With PBEsol+DMFT, we obtain for Rh incorporated on the Hf sublattice (Rh_Hf) in cubic Hf3N4 (No. 220) (1/12 substitution) a largest lasting moment of a d shell in the paramagnet of 0.096 μB and a largest instantaneous moment of a d shell of 1.248 μB.